wurtzite GaN in P63mc, In on Ga's site next to a vacancy of Ga, charge 0, spin 3/2, about Cs symmetry, nucleus: N with 3 Ga at 1.94 Å, with the most spin by DFT-HSE06 => ¹⁴N principal hyperfine coupling constant (smallest in magnitude) -0.48 MHz, ¹⁴N A-tensor eigenvalue of intermediate magnitude -0.50 MHz, principal ¹⁴N hyperfine coupling constant of largest magnitude 36.7 MHz, core contribution to A_iso(¹⁴N) -12.7 MHz
c-BN, pair made of B-site C and an interstitial H atom, charge -1, spin 1/2, about Cs symmetry, nucleus: B with 4 N at 1.49 to 1.59 Å, 2.38 Å from the atom with the most spin by DFT-HSE06 (remark: this charge is never the stable one; in a test radical the isotropic part was over 25% off the all-electron value) => A(¹¹B) principal value (smallest in magnitude) 2.76 MHz, middle ¹¹B hyperfine tensor eigenvalue (ordered by magnitude) 4.21 MHz, largest-magnitude principal value of A(¹¹B) 9.20 MHz, core-polarization correction to the ¹¹B Fermi-contact hyperfine coupling 1.15 MHz
Ti3SiC2 in P6_3/mmc, Si-site Ge by optB86b-vdW on r2SCAN geometries (remark: not checked against measurements) => solution energy of Ge relative to bulk Ge and bulk Si -0.13 eV
Si atom inserted into amorphous Ta4N5, relaxed from the largest voids, mean over sites by RPBE on r2SCAN geometries (remark: the same calculation in r2SCAN missed its lab check; a learned potential made the glass; an estimate, as the glass settled further at some sites; single hops understate the barrier to diffusion) => E_sol at the saddle point of the easiest hop, referenced to bulk Si 1.72 eV
near-interface O vacancy in GeO2/Ge(111), 1.4 Å into the amorphous GeO2 from interface 1, at a site bonded to 2 Ge by TASK (remark: one site in one model; not converged with the cell's size; the same calculation in HSE06 missed its lab check) => effective U for charge state +1 -1.29 eV
2-atom Mo cluster on the bare m-WO3(001) surface, lowest flat-lying form by r2SCAN+rVV10 (remark: may include a change of the surface itself) => shortest Mo-Mo internuclear distance in the cluster 2.29 Å, closest contact with a surface O atom 1.97 Å, qB(cluster) 2.39 e, net spin magnetisation of the cluster by Hirshfeld partitioning 0.8 Bohr magnetons, E_adh (vs. isolated cluster at its as-adsorbed geometry, positive if bound) 6.16 eV
Zn2SnO4 in P4122, Ru on Sn's site by r2SCAN with HSE06 band edges (remark: the carriers may be the host's own; a charge may not be stable; a further charge may be stable) => highest stable defect charge state 2 e
near-interface N vacancy in Si3N4/Si(111), 5.4 Å into the amorphous Si3N4 from interface 1, at a site bonded to 3 Si by DFT-r2SCAN (remark: one site in one model; shallow levels aren't counted; the defect moves or rebonds away from this site) => stable defect charge at EF − EV = 0, with EV that of Si 1 e, equilibrium defect charge for the Fermi level at EC of Si -1 e
N at the Σ19 (331)[1-10] symmetric tilt grain boundary in fcc Cu, interstitial, 0.9 solute atoms per nm² by DFT-r2SCAN => shortest N–Cu interatomic distance 2.03 Å, net Bader charge of the N solute atom -1.18 e, expansion normal to the boundary relative to the clean boundary 0.04 Å
amorphous ternary oxide containing gallium and zinc in a mole ratio of 1 to 5, Zn atom (with a share of the trapped electrons; neighbours O at 2.02, 2.05 and 2.19 Å; nearest metal Zn at 2.45 Å; 3.25 Å from the defect) at an O vacancy holding one H (charge -1; as H on metal; the missing O was bonded to 2 Ga and 1 Zn; nearest metals Ga at 1.6 Å, Zn at 2.0 Å, Ga at 2.9 Å, Zn at 3.0 Å and Zn at 3.3 Å) by DFT-r2SCAN (remark: not checked against measurements; a learned potential made the glass; metals trap two of the electrons, and in HSE06 such forms are almost never as stable as charge +1; without the cell's charged background, about 0.2 eV higher per unit of positive charge; with the core hole its sign may differ) => initial-state zinc 1s core-electron binding energy minus its mean value in the film without defects 0.56 eV, defect-induced initial-state shift in the Zn 1s binding energy of the same atom 0.43 eV
polar orthorhombic (Pca21) HfO2 with Ba on 6.25% of the cation sites and Mo on 6.25% of the cation sites, stress-free, one quasi-random Hf28Ba2Mo2O64 cell, uniform polarization reversal with the polar and spacer layers swapping roles by r2SCAN+rVV10 => volume per cation site at the transition state 34.68 Å^3, calculated VBM–CBM gap (at the transition state) 2.25 eV
amorphous ternary oxide containing indium and gallium in a mole ratio of 1 to 5, O atom (of those within 4 Å) whose 1s level changes most at an O vacancy (charge +2) by r2SCAN with half a core hole (remark: such values missed their lab check; a learned potential made the glass; some sites aren't minima in HSE06; most sites include a lasting rearrangement of the glass) => average shift in the center of gravity of the O K-edge absorption spectrum relative to the same atom without the defect (38 sites) -0.28 eV, O K-edge XAS center-of-mass shift relative to the same atom with no defect (bottom of the range over 38 sites) -0.97 eV, maximum signed shift among 38 sites of the O K-edge NEXAFS centroid from that of the same atom in the defect-free cell 0.27 eV, standard deviation (1σ) of the O K-edge absorption centroid shift over 38 sites 0.28 eV, per-atom defect-induced shift of the O K-edge centroid, averaged over the 4 O sites coordinated by 2 Ga -0.59 eV, per-atom defect-induced shift of the O K-edge centroid, averaged over the 20 O sites coordinated by 3 Ga -0.23 eV
O vacancy–N complex near the amorphous Al2O3/bixbyite In2O3(001) interface, 2.4 Å into the bixbyite In2O3 from interface 1 by DFT-r2SCAN (remark: one site in one model; a metastable level in HSE06; the defect moves or rebonds away from this site; includes a wider rearrangement of the stack; an unsure charge correction; the same calculation in HSE06 missed its lab check) => thermodynamic charge transition level ε(+4/+3) above the valence-band maximum of bixbyite In2O3 1.41 eV
Mg migration along the N-terminated Cu(111)/TiN(111) coincidence interface, matched at 4:3 surface cells, rotated by 30°, TiN strained by -2.4% and -2.4% by RPBE (remark: the same calculation in r2SCAN missed its lab check; an idealized interface) => migration barrier of the Mg_Cu–V_Cu complex in the [-101] direction 0.82 eV, migration barrier of the Mg_Cu–V_Cu complex in the [1-21] direction 0.82 eV
amorphous ternary oxide containing gallium and zinc in a mole ratio of 2 to 1, O atom (bonded to 1 Ga and 2 Zn; 3.21 Å from the defect) at interstitial H (charge -1; as a hydroxyl; nearest metals Ga at 2.5 Å, Zn at 2.5 Å, Ga at 2.5 Å, Ga at 2.7 Å and Ga at 2.8 Å) by DFT-r2SCAN (remark: such values missed their lab check; a learned potential made the glass; metals trap two of the electrons) => ¹⁷O quadrupolar coupling constant C_Q 5.29 MHz, quadrupolar asymmetry parameter ηQ 0.66
carbon on the oxygen site with added hydrogen near the interface of a-SiO2 on a-InGaZnO4, 1.7 Å into the amorphous InGaZnO4 from interface 1 by HISS (remark: one site in one model; the passivant doesn't stay bonded at the defect; its depth differs with its charge; not checked against measurements) => H binding energy at fixed charge state q = 0 (free-atom reference, positive = bound) 3.62 eV
InGaZnO4 in P2/m, pair made of O-site N and In-site Sn, with its cations ordered, on the In site with 6 O neighbours at a mean 2.19 Å and the O site with 1 Ga + 3 In neighbours at a mean 2.15 Å, net spin 1 μB at charge +1 and 0 μB at charge 0 by DFT-r2SCAN (remark: the pair isn't bound at some charges) => ΔQ in the one-dimensional configuration coordinate diagram (+1/0) 2.36 amu^½ Å, largest shift in atomic position between the relaxed +1 and 0 charge states 0.13 Å
intermediate of the gas-phase ligand exchange Ti(N(CH3)2)3Cp + AlH3 → TiH(N(CH3)2)3 + AlH2Cp, singlet, with both the old and the new bonds by ωB97M-V//ωB97X-D3(BJ) (remark: not checked against measurements) => ΔH(298 K) relative to separated reactants -15.6 kJ/mol
MoP in P-6m2, dissolved V, rich limits set by the pure elements or spontaneous vacancies, ignoring other compounds by PBEsol on r2SCAN geometries (remark: not checked against measurements) => activation energy for interstitial diffusion at equilibrium under Mo-rich conditions, referenced to the most stable site 6.34 eV, activation energy for interstitial diffusion at equilibrium under P-rich conditions, referenced to the most stable site 7.87 eV
bulk MnCl2 in R-3m, etch reaction MnCl2(s) + 2 CH3SH(g) → Mn(SCH3)2(g) + 2 HCl(g) by r2SCAN+rVV10 => ΔE_rxn per atom removed (overall reaction) 3.77 eV
H–Si(110) (one Si–H bond per top-layer atom), N atom (in N2, which has no bond to the surface; bonded to N; one of 2 alike) of reacted N2O (split into N2 (with no bond to the surface) and O (on Si)), coverage 0.80 per nm² by PBEsol ΔSCF on r2SCAN+rVV10 geometries (remark: not checked against measurements; other products may be lower; less sure, as electrons probably drifted into a level that the hole pulls down; a charge-transfer final state, so the main line may lie higher) => N 1s core-electron binding energy shift (ΔCEBE) relative to N bound to N in an isolated N2O molecule -2.55 eV
an antiparallel bilayer of CdI2-type ZnCl2 on PtS2 in AbC BaC stacking, sites lettered from the bottom, anions in capitals, strained to a common lattice by HSE06-D3(BJ) on r2SCAN+rVV10 geometries (remark: not checked against measurements) => potential step (top vacuum minus bottom vacuum) 99.9 mV
Ag diffusion along the coincidence interface of Cu(111) with two sheets of graphene, matched at 12:13 surface cells, rotated by 16.1°, graphene strained by -1.5% and -1.5% by r2SCAN+rVV10 (remark: the same calculation in r2SCAN missed its lab check; an idealized interface) => migration barrier of the Ag_Cu–V_Cu complex in the [-101] direction 0.74 eV, migration barrier of the Ag_Cu–V_Cu complex in the [1-21] direction 0.74 eV, energy barrier for Ag interstitial or interstitialcy migration along [-101] 0.73 eV, energy barrier for Ag interstitial or interstitialcy migration along [1-21] 0.73 eV
gaseous B(CH3)2(OCH2CH3) by ωB97X-D3(BJ) => molecular dipole moment 1.40 D